First-principles data

YSc4In3N8 (space group No. 6), substitutional P on the N site (site 5 of 8), site fraction 1/16 by HSE (remark: doubtful: it includes the strain energy of another functional's geometry) -> substitution energy E_sub 2.33 eV
BaZnGa (space group No. 194), (11-20) surface plane, thickness t = 10.9 Å by r²SCAN -> mean nearest-neighbor separation 2.797 Å, vertical distance between the film's topmost and bottommost nuclei 8.855 Å, shortest interatomic distance 2.435 Å
In3AsSb2 (space group No. 1), substitutional Ge on the In site (next to 3 As, 2 In and 1 Sb), site fraction 1/18 by SOGGA (remark: doubtful: it includes the strain energy of another functional's geometry) -> substitution energy E_sub 0.38 eV
PdAu2Sn6 (space group No. 12), (100) surface plane, thickness t = 5.0 Å by GGA-PBEsol -> work function 4.43 eV